First-principles data

compound  case  theory  remark  result
aqueous cleavage of the Si-H bond of Si-H on the dimer of a nine-atom cage cut from Si(100) and capped with H (a cluster model of silicon) by F⁻ with NH4⁺  microsolvated by 3 additional H2O, c(preassociated etchant) = 1 mol/L, associative path  ωB97M-V/C-PCM//B3LYP-D4  this method missed its lab check  free energy of the pre-reaction complex with respect to the isolated reactants at 25 °C 38.4 kJ mol⁻¹; free energy of the Si–F bond-forming transition state TS1 relative to the isolated reactants at 25 °C 68.5 kJ mol⁻¹; free energy ΔG of the reaction intermediate referenced to infinitely separated reactants (adduct, 25 °C) 56.8 kJ mol⁻¹; free energy of the second transition state (Si–H bond breaking and hydrogen transfer) with respect to the isolated reactants at 25 °C 121.4 kJ mol⁻¹; Gibbs energy ΔG of the post-reactive complex relative to the reactants at infinite separation (25 °C) -11.0 kJ mol⁻¹
wet-etch step in which aqueous HF2⁻ breaks the Si-N bond of the SiCN cluster model SiF3-NHCH3  plus 3 explicit H2O, etchant conc. 1 M, proceeding associatively  DLPNO-CCSD(T)/CBS//B3LYP-D4 plus ωB97M-V/SMD solvation  this method missed its lab check  free energy of the pre-reaction complex with respect to the isolated reactants at 25 °C 29.6 kJ mol⁻¹; Gibbs free energy of the first intermediate (adduct) relative to the separated reactants at 25 °C -17.7 kJ mol⁻¹; TS2 free energy vs. free reactants (2 H transfers, 25 °C) -0.9 kJ mol⁻¹; free energy of intermediate 2 (an adduct) with respect to the isolated reactants at 25 °C -61.0 kJ mol⁻¹; relative Gibbs energy of the third transition state (Si-F bond formation, 25 °C, separated reactants = 0) -39.5 kJ mol⁻¹; ΔG(INT3, adduct) vs. separated reactants at 25 °C -116.1 kJ mol⁻¹